Calculated properties

With DFT-r2SCAN, we obtain for interstitial H near the interface of SiO2 on relaxed Si0.5Ge0.5(001) (8.6 Å into the Si0.5Ge0.5 from interface 1, bonded to 2 Si at charge +1, bonded to 1 Si at charge -1) (remark: one site in one model; the same calculation in HSE06 missed its lab check) a transition level above valence band of Si0.5Ge0.5 (+1/-1) of 0.18 eV.